Calculated properties

Within HISS, Rb2KRhF6 (Fm-3m) is found to have a calculated E_g^dir of 6.073 eV.